According to r²SCAN disordered spins, SnGd$_2$ (P6$_3$/mmc, #194) (transition: Curie) has a mean-field estimate of the Curie point from a disordered-spin calculation of 1128 K.
According to HSE06, langasite-type ZrGa$_5$La$_3$O$_{14}$ has a calculated minimum direct energy gap of 5.64 eV.
At the r²SCAN0 level, Zr$_7$ScBa$_8$O$_{24}$ (Pm$\bar{3}$m, #221) shows a total magnetic moment per atom of 0.03 μB/atom.
At the RPBE level, the (10$\bar{1}$0) AgLa$_3$GeS$_7$ surface (P6$_3$, #173) shows a RPBE-calculated hydrogen adsorption energy ΔE_H* of 0.43 eV.
At the RPBE level, the (11$\bar{2}$0) ordered Hg$_{0.5}$Zn$_{0.5}$Se surface (R3m, #160) (remark: relaxed again to a volume 10% larger than its try's) shows a RPBE-calculated hydrogen adsorption energy ΔE_H* of 0.85 eV.
At the r2SCAN level, a neutral missing O atom in Bi$_2$SiO$_5$ (Cmc2$_1$, #36) (O-rich regime) shows a formation energy E$_f$ of 3.83 eV.
At the r2SCAN level, the (113) Ga$_2$Au$_2$Ba surface (Pnma, #62) (remark: perhaps lowered by a distortion) shows a specific surface energy of 0.67 J m-2.
According to HSE06, Ba$_7$SrW$_{16}$O$_{72}$Te$_8$ (Cm, #8) has a calculated E$_{gap}$ of 4.26 eV.
According to r2SCAN, the (110) weberite-type NbLa$_3$O$_7$ surface (Pnma, #62) has an adsorption energy of atomic hydrogen on a surface anion of 0.59 eV.
According to a hydrogen-like model (on r²SCAN's band mass), B substituting for Zn in ZnCd$_2$Te$_2$Se (Cmc2$_1$, #36) (remark: a hydrogen-like estimate) has a donor level below the CBM (HSE06) of 0.01 eV and a deepest defect energy level above the VBM or below the CBM, whichever is closer (DFT-HSE06) of 0.01 eV.
Measurements on Al4C3 (R-3m) find a band gap of 3.0 eV (approximate value). At the HISS level, rhombohedral Al$_4$C$_3$ (R$\bar{3}$m, #166) shows a calculated bandgap energy E$_g$ from HISS of 2.60 eV and an offset of the lowest direct gap above the band gap calculated with HISS of 0.79 eV.
According to HSE06, SnZnCu$_2$Te$_2$Se$_2$ (P1, #1) has a calculated E$_{gap}$ of 0.76 eV.